Crystal	System	Method	Remark	QCC C_Q for Zn-67 [MHz]
amorphous InGaZnO₄	Zn atom (bonded to 4 O; 3.34 Å from the defect) at interstitial H (charge -1; as a hydroxyl; nearest metals Ga at 2.2 Å, Zn at 2.3 Å, Ga at 2.7 Å, Ga at 2.7 Å and In at 3.0 Å)	LAK on r2SCAN geometries	such values missed their lab check; a learned potential made the glass; metals trap two of the electrons, and in HSE06 such forms are almost never as stable as charge +1	-15.6